a-SiO₂ surface, OH coverage 4.1 nm⁻², etch step (*O)3SiF + HF(g) → (*O)2SiF2 + *OH (HF breaking the Si-O back bond), site with one Si atom initially bonded to one F (1.58 Å) and three O (1.60, 1.61, 1.63 Å), 1.45 nm² surface cell by HSE06-D3(BJ)//r2SCAN+rVV10 (remark: r2SCAN+rVV10 missed its lab check on barriers; one patch of a glass that a learned potential made; one site of one small amorphous model; the reference surface relaxed to a lower form; the surface is metastable, as it has a lower form) → ΔE‡ relative to the adsorbed state 1.43 eV
perovskite-phase BaTiO₃ with La occupying 2 of the Ba sites and Sc occupying 2 of the Ti sites in 8 formula units, single SQS, relaxed to zero stress by DFT-PBEsol (remark: not checked against measurements) → E_form from 0.75 perovskite-type BaTiO₃ and 0.25 perovskite-type LaScO₃ 25.7 meV per formula unit
grain boundary diffusion of Si along the Σ5 (210)[001] symmetric tilt grain boundary in fcc Rh by RPBE (remark: the same calculation in r2SCAN missed its lab check) → activation enthalpy of diffusion in the [001] direction, including any defect formation enthalpy 1.33 eV, activation enthalpy of diffusion in the [12̄0] direction, including any defect formation enthalpy 2.01 eV, change in diffusion activation energy from bulk to boundary (direction of lowest activation energy) -1.29 eV, effective boundary activation energy with segregation, Q_gb + E_seg, minus the bulk activation energy (lowest-Q direction) -2.17 eV
amorphous GeSe, reaction Ge-Se + H2 → Ge-H + H-Se of one molecule with one Ge-Se bond, at one 2.4 Å bond picked for a low product, with the attacked Ge bonded to 4 Se, and the leaving Se to 2 Ge at an angle of 94° to the bond by r2SCAN+rVV10 (remark: this method missed its lab check on reaction energies; a learned potential made the glass) → net reaction energy E_rxn (reference: molecule in vacuum and empty glass matrix, negative values favorable) 0.09 eV